| compound | space group | system | functional | remark | result | expt. |
|---|---|---|---|---|---|---|
| tetragonal AgZn2AlSe4 | I-42m, No. 121 | (100) facet, thickness t = 14.4 Å | HISS | - | electron affinity (EA) 4.48 eV | - |
| RhCu2Al3 | P-3m1 | (11-20) surface, 8.4 Å film | r2SCAN | - | γ_surf 1.44 J/m² | - |
| NiAu2Ag3Pd6In3 | Cm | - | PBEsol | - | volume 16.4 Å3/atom | - |
| monoclinic Rb2Li2ThO4 | C2/m, No. 12 | Ta substituting for Th (TaTh), 16.7% Ta-doped | r2SCAN | - | length of lattice vector a 12.67 Å; b 3.571 Å; c-axis lattice parameter 6.725 Å; ⟨dNN⟩ (dopant site, 6-fold coordination) 2.081 Å; relative change in mean atomic volume -2.376 % | - |
| Ga4TeSeS2 | - | sheet | PBEsol | - | length of lattice vector a 3.754 Å; b 6.458 Å; height difference Δz between the highest and lowest atoms 5.038 Å | - |
| trigonal HfTaSe3Te | P3m1, No. 156 | Sb substituting for Te (SbTe), site fraction 1/4 | vdW-DF3-opt2 | - | D(E) averaged from about 0.4 eV below to about 0.4 eV above EF 0.375 states/eV per atom | - |
| tetragonal Si11C | P-4m2, No. 115 | P substituting for Si (PSi) (site 4 of 6), site fraction 1/44 | PBEsol | - | substitution energy E_sub -0.16 eV | - |
| tetragonal YZr2Pd9 | P4/mmm, No. 123 | neutral Pd vacancy (VPd) (site 2 of 4), periodic cell with 24 atoms | LDA (VWN) | - | D(E) averaged from about 0.4 eV below to about 0.4 eV above EF 0.150 states/eV per atom | - |
| δ-Sb2Te | - | Ag substituting for Sb (AgSb) (site 3 of 3), 16.7% Ag-doped | LDA | doubtful: it relaxed to a cell whose proportions differ from the given one's by over 8% | D(E) averaged from about 0.4 eV below to about 0.4 eV above EF 0.529 states/eV per atom | - |
| VSn | - | (10-11) film, about 8 Å thick, with Pb for the outermost Sn | r2SCAN | doubtful | D(E) averaged from about 0.2 eV below to about 0.2 eV above EF 0.693 states/eV per atom; spin polarisation of the electronic states near the Fermi level -3.13 %; maximum spin magnetic moment on a single atom 2.326 Bohr magnetons | - |
| cubic NiBiSe | P2_13, No. 198 | neutral Se-on-Bi antisite defect (SeBi), 24 atoms per supercell, pure elements as reference | HSE06 | doubtful: it includes the strain energy of another functional's geometry | formation energy E_f 0.61 eV | - |
| rhombohedral SiGe | R3, No. 146 | - | N12-SX | - | theoretical largest energy gap near the Fermi level 1.144 eV; theoretical HOMO-LUMO gap 1.144 eV | Si0.5Ge0.5 (alloy, amorphous): optical gap 1.45 eV (film, hydrogenated a-Si,Ge:H, about 50 at.% Ge, glow discharge, Tauc plot) |
| Zn8SeTe7 | Cm | neutral F interstitial, 32-atom cell, from the pure elements | r2SCAN+SOC | doubtful: it includes the strain energy of another functional's geometry | formation energy E_f -2.00 eV | - |
| tetragonal ScCo4Sb2 | P4_2/mnm, No. 136 | (100) facet, thickness t = 7.3 Å | HSEsol | - | theoretical electronic band gap 0.00 eV | - |
| monoclinic MgZnSi2Sb2As2 | C2, No. 5 | - | r2SCAN+SOC | - | orientationally averaged effective hole mass (harmonic average) 0.162 m0; energy of mixing ΔE_mix (reference states: MgSiSbAs and ZnSiSbAs, both in space group I212121) 11.29 meV atom⁻¹ | - |
| monoclinic W2STe3 | Pm, No. 6 | 2D form, 2 layers thick | r2SCAN+rVV10 | - | D(E) averaged from about 0.2 eV below to about 0.2 eV above EF 0.155 states/eV per atom | - |